## FeCo₈ in #139, V_{Co}×
r2SCAN results
energy of a vacancy of the most electronegative element: 1.81 eV
change of the net moment by a vacancy: -1.58 μB

## Hf3N in R-3c, neutral N vacancy
r2SCAN results
energy of a vacancy of the most electronegative element: 3.91 eV
change of the net moment by a vacancy: 0.00 μB